DFT results

Formula & Space group & Theory & Electron band mass [m_e] \\
\hline
RbGaBP2O8(OH) & P21/c & r2SCAN & 0.53 \\
Rb$_2$SeCl$_6$ & Fm-3m, #225 & r2SCAN+rVV10 & 0.55 \\
KMg$_2$MoF$_8$ & C2/m, #12 & r2SCAN+U & 0.59 \\
Nb2CoIrGe2 & Pm & r2SCAN & 0.29 \\
Tl$_2$Cr$_2$AsS$_6$ & C2/m, #12 & r2SCAN & 2.60 \\
K2PuNb3O12 & R-3m & r2SCAN & 1.40 \\
NaNdO$_2$ & I4$_1$/amd, #141 & r2SCAN & 0.42 \\
LiGaSi$_2$O$_6$ clinopyroxene & C2/c, #15 & r2SCAN & 0.47 \\
CsRbTc$_2$O$_8$ & R-3m, #166 & r2SCAN & 5.90 \\
LiSrYSe$_3$ & C2/m, #12 & r2SCAN+rVV10 & 0.41 \\
TlGaUCl6 & P-31c & r2SCAN+U & 43.00 \\
Sr$_5$InS$_6$ & C2/m, #12 & r2SCAN+rVV10 & 7.50 \\
Li2Y2USe6 & C2/m & r2SCAN+rVV10 & 4.50 \\
Li2HgGeO4 & I-42m & r2SCAN & 0.32 \\
NiFeTa4O12 & Cmmm & r2SCAN+U & 1.80 \\
KCa$_2$AcSe$_4$ & P2/m, #10 & r2SCAN+rVV10 & 0.48 \\
Sc$_3$VO$_7$ & C222$_1$, #20 & r2SCAN & 2.20 \\
C$_{10}$H$_{14}$Cu$_2$I$_2$N$_4$Se$_2$ & P2$_1$/c, #14 & r2SCAN+rVV10 & 4.10 \\
tetragonal lanthanum oxychloride & P4/nmm, #129 & r2SCAN & 0.82 \\
C$_2$H$_3$Cd$_2$N$_3$O$_5$S & C2/c, #15 & r2SCAN+rVV10 & 0.60 \\
CsSiB$_3$O$_7$ & Pna2$_1$, #33 & r2SCAN & 0.53 \\
Cu$_6$GeMoS$_8$ & F-43m, #216 & r2SCAN & 0.95 \\
Rb$_3$K$_3$MnBr$_8$ & R-3m, #166 & r2SCAN+U+rVV10 & 0.44 \\
LaNiPoO$_6$ & C2, #5 & r2SCAN+U & 3.70 \\